| Formula | Method | Remark | Hole barrier from the lower sheet into the upper [eV] |
|---|---|---|---|
| BN/BiOBr heterobilayer | r2SCAN+rVV10 with HSE06 band edges | this method failed a lab check: barrier for holes | -1.27 |